Calculated properties

Y2GaGe [Amm2, no. 38] | r2SCAN | Y 4d orbital occupancy per atom: 2.0 | occupied Y 4d band centre relative to EF: -1.84 eV | Ga 4s orbital occupancy per atom: 1.1 | occupied Ga 4s band centre relative to EF: -6.35 eV | Ga 4p orbital occupancy per atom: 2.3 | occupied Ga 4p band centre relative to EF: -2.22 eV
C16H22N8NiO10 [P-1, no. 2] | r2SCAN+rVV10 | N 2p orbital occupancy per atom: 2.8 | occupied N 2p band centre relative to the VBM: -4.70 eV | H 1s orbital occupancy per atom: 0.5 | occupied H 1s band centre relative to the VBM: -6.74 eV
Ca2La3Ge3 [P6_3/mcm, no. 193] | r2SCAN | La 5d orbital occupancy per atom: 2.1 | occupied La 5d band centre relative to EF: -1.64 eV | La 4f orbital occupancy per atom: 0.1 | occupied La 4f band centre relative to EF: -1.07 eV | Ge 4s orbital occupancy per atom: 1.5 | occupied Ge 4s band centre relative to EF: -7.64 eV
CaLa2Ni2Pt7 [R-3m, no. 166] | r2SCAN | La 5d orbital occupancy per atom: 2.2 | occupied La 5d band centre relative to EF: -3.33 eV | La 4f orbital occupancy per atom: 0.2 | occupied La 4f band centre relative to EF: -2.54 eV | Ni 3d orbital occupancy per atom: 8.8 | occupied Ni 3d band centre relative to EF: -1.69 eV
La2Ni2Ge3 [Cmcm, no. 63] | r2SCAN | La 5d orbital occupancy per atom: 2.3 | occupied La 5d band centre relative to EF: -2.64 eV | La 4f orbital occupancy per atom: 0.2 | occupied La 4f band centre relative to EF: -1.71 eV | Ni 3d orbital occupancy per atom: 8.9 | occupied Ni 3d band centre relative to EF: -1.66 eV
Y(SeO4)F [C2/m, no. 12] | r2SCAN | Y 4d orbital occupancy per atom: 1.0 | occupied Y 4d band centre relative to the VBM: -2.94 eV | Se 4p orbital occupancy per atom: 1.4 | occupied Se 4p band centre relative to the VBM: -5.25 eV | O 2p orbital occupancy per atom: 4.9 | occupied O 2p band centre relative to the VBM: -2.00 eV
Fe3GaAs [P-6m2] | r2SCAN | Fe 3d orbital occupancy per atom: 6.8 | occupied Fe 3d band centre relative to EF: -2.74 eV | Ga 4s orbital occupancy per atom: 1.3 | occupied Ga 4s band centre relative to EF: -7.44 eV | Ga 4p orbital occupancy per atom: 2.5 | occupied Ga 4p band centre relative to EF: -3.90 eV
SrBSe3 [P2_1/c, no. 14] | r2SCAN+rVV10 | B 2p orbital occupancy per atom: 2.3 | Se 4p orbital occupancy per atom: 4.5 | occupied Se 4p band centre relative to the VBM: -2.28 eV
KMnCrCl5 [C2/c, no. 15] | r2SCAN+U+rVV10 | Cl 3p orbital occupancy per atom: 5.6 | occupied Cl 3p band centre relative to the VBM: -3.43 eV
La2Pt3GeSi4 [P-4m2, no. 115] | r2SCAN | La 5d orbital occupancy per atom: 2.3 | occupied La 5d band centre relative to EF: -3.04 eV | La 4f orbital occupancy per atom: 0.2 | occupied La 4f band centre relative to EF: -2.21 eV | Pt 5d orbital occupancy per atom: 8.9 | occupied Pt 5d band centre relative to EF: -4.34 eV
YCu2Zn3 [P6/mmm, no. 191] | r2SCAN | Y 4d orbital occupancy per atom: 2.6 | occupied Y 4d band centre relative to EF: -2.11 eV | Cu 3d orbital occupancy per atom: 9.8 | occupied Cu 3d band centre relative to EF: -3.27 eV | Zn 3d orbital occupancy per atom: 10 | occupied Zn 3d band centre relative to EF: -7.45 eV
Ga4SnSb2Se [I-42m, no. 121] | r2SCAN+rVV10 | Ga 4s orbital occupancy per atom: 1.2 | occupied Ga 4s band centre relative to the VBM: -6.72 eV | Ga 4p orbital occupancy per atom: 1.9 | Sn 5s orbital occupancy per atom: 1.2 | occupied Sn 5s band centre relative to the VBM: -7.48 eV | Sn 5p orbital occupancy per atom: 2.7
Ca2Cu3AgGa4 [P-4m2] | r2SCAN | Ga 4p orbital occupancy per atom: 2.7 | occupied Ga 4p band centre relative to EF: -2.63 eV
Na2YNpSe4 [P2/m, no. 10] | r2SCAN+rVV10 | Y 4d orbital occupancy per atom: 1.8 | Np 6d orbital occupancy per atom: 2.0 | Np 5f orbital occupancy per atom: 4.2 | occupied Np 5f band centre relative to the VBM: -0.78 eV | Se 4p orbital occupancy per atom: 4.8 | occupied Se 4p band centre relative to the VBM: -3.07 eV
CrPd2 [Pnma, no. 62] | r2SCAN | Cr 3d orbital occupancy per atom: 4.8 | occupied Cr 3d band centre relative to EF: -1.82 eV | Pd 4d orbital occupancy per atom: 9.3 | occupied Pd 4d band centre relative to EF: -2.97 eV
Gd3(SeO3)4F [P6_3mc, no. 186] | r2SCAN | O 2p orbital occupancy per atom: 4.9 | occupied O 2p band centre relative to the VBM: -2.37 eV | F 2p orbital occupancy per atom: 5.6 | occupied F 2p band centre relative to the VBM: -3.73 eV